DFT results

According to r2SCAN on HSE06 geometries, Fe on Si's site in diamond cubic Si (space group Fd-3m) (charge +1, spin 3/2, about Cs symmetry, nucleus: Si with 4 Si at 2.35 to 2.38 Å, 3.92 Å from the atom with the most spin) (remark: not fully relaxed; another electronic state than HSE06's; may be spin-contaminated; sensitive to the k-mesh) has a Voronoi spin population of the atom of 0.015 electrons.
According to r2SCAN on HSE06 geometries, the C-Al pair (Cᵢ–Al_Si) in 4H-silicon carbide (4H polytype, charge 0, spin 1/2, on the quasi-cubic site of Si, about Cs symmetry, nucleus: Si with 4 C at 1.85 to 1.90 Å, 4.54 Å from the atom with the most spin, mean of 2 alike) has a Voronoi spin population of the atom of 0.006 electrons.
At the HSE06 level, N on O's site next to a vacancy of O in HfO2 (space group Pca21) (charge 0, spin 1/2, on the O site with 3 Hf at a mean 2.10 Å and the O site with 4 Hf at a mean 2.18 Å, about C1 symmetry, nucleus: Hf with 6 O at 2.06 to 2.26 Å and 1 N at 2.14 Å, 6.39 Å from the atom with the most spin) (remark: the electron may be partly the host's own) shows a Voronoi spin population of the atom of 0.010 electrons, an integrated s spin density inside the atomic PAW sphere of 0.001 electrons, a spin-up minus spin-down p occupation in the atom's PAW sphere of 0.001 electrons and an integrated d spin density inside the atomic PAW sphere of 0.008 electrons.
At the HSE06 level, interstitial B in α-quartz SiO2 (space group P3221) (charge +2, spin 1/2, about C1 symmetry, nucleus: Si with 4 O at 1.58 to 1.77 Å, 2.86 Å from the atom with the most spin) (remark: this charge is never the stable one) shows a Voronoi spin population of the atom of 0.014 electrons, an integrated s spin density inside the atomic PAW sphere of 0.005 electrons, a spin-up minus spin-down p occupation in the atom's PAW sphere of 0.007 electrons and an integrated d spin density inside the atomic PAW sphere of 0.002 electrons.
According to DD-PBE0 on HSE06 geometries, a Si interstitial (Siᵢ) in zinc-blende SiGe (space group F4̄3m) (an ordered alloy, charge +1, spin 1/2, about C1 symmetry, nucleus: Si with 1 Si at 2.34 Å and 3 Ge at 2.40 to 2.41 Å, 3.39 Å from the atom with the most spin) (remark: this charge is never the stable one; sensitive to the k-mesh) has a Voronoi spin population of the atom of 0.026 electrons.
At the HSE06 level, Mg on Si's site next to O on N's site in beta-Si3N4 (space group P63/m) (charge +1, spin 1, on the N site with 3 Si at a mean 1.74 Å, about C1 symmetry, nucleus: Si with 4 N at 1.71 to 1.74 Å, 1.74 Å from the atom with the most spin) shows a Voronoi spin population of the atom of 0.001 electrons, an integrated s spin density inside the atomic PAW sphere of -0.003 electrons, a spin-up minus spin-down p occupation in the atom's PAW sphere of -0.007 electrons and an integrated d spin density inside the atomic PAW sphere of 0.006 electrons.
According to HSE06, Zn on the Ga site (Zn_Ga) in InGaZnO₄ (IGZO) (space group P2/m) (Ga and Zn ordered in rows, charge +1, spin 1, about Cs symmetry, nucleus: Zn with 4 O at 1.94 to 1.99 Å, 2.47 Å from the atom with the most spin, mean of 2 alike) has a Voronoi spin population of the atom of 0.014 electrons, an integrated s spin density inside the atomic PAW sphere of -0.006 electrons, a spin-up minus spin-down p occupation in the atom's PAW sphere of -0.007 electrons and an integrated d spin density inside the atomic PAW sphere of 0.028 electrons.